{"compound": "Ga2 Li1 Pt1", "space_group": "Fm3̄m", "method": "r²SCAN", "Im ε_inter at ħω = 3 eV": 11, "Im ε_inter at ħω = 5 eV": 6.1}